First-principles data

RPBE at r2SCAN's lattice gives phosphorus on the indium site adjacent to selenium at the phosphorus position (P(In)–Se(P)) in InP (defect charge +1, point group C3v) an average P–P bond length over 3 bonds to the defect P in a 64-site supercell with one k-point of 2.272 Å.